Within SevenNet-0 (machine-learned potential), Co2CdSi (space group P4/mmm) is found to have a lowest zone-centre optic mode frequency (negative when imaginary) of 94.46 cm⁻¹.